{"compound": "BeWN2", "space_group": "R3m", "system": "(0001) surface", "method": "r2SCAN meta-GGA", "remark": "may be polar", "surface energy [J/m²]": 2.37}